r2SCAN run on Sn2Al2Ca3SiO12 (I4_1/acd) finished: aa component of the lattice thermal conductivity tensor at room temperature (BTE with r2SCAN force constants) = 6.64 W/m-K, lattice thermal cond. κ_latt ∥ b (T = 300 K, r2SCAN, Boltzmann eq.) = 6.64 W/m-K, c-axis lattice thermal conductivity at room temperature from the Boltzmann transport equation with r2SCAN = 7.28 W/m-K, κ-weighted median phonon MFP (r2SCAN, BTE, 300 K) = 62.5 nm, mean κ_lat at room temperature with no phonon–isotope scattering (r2SCAN phonon BTE) = 6.91 W/m-K, proportion of heat-carrying phonon scattering due to four-phonon interactions in an r2SCAN BTE calculation at room temperature = 3.7 %